Calculated properties

According to r²SCAN, Fe on Si's site in 4H-SiC (space group P63mc) (on the 2b site with 4 C neighbours at a mean 1.89 Å) has a Fe–C nearest-neighbour bond length for charge +2 of 1.88 Å, an iron displacement from the lattice site in the +2 charge state of 0.01 Å, a Fe–C nearest-neighbour bond length for charge -1 of 2.00 Å, an iron displacement from the lattice site in the -1 charge state of 0.00 Å, a Fe–C nearest-neighbour bond length for charge -2 of 2.02 Å and an iron displacement from the lattice site in the -2 charge state of 0.02 Å.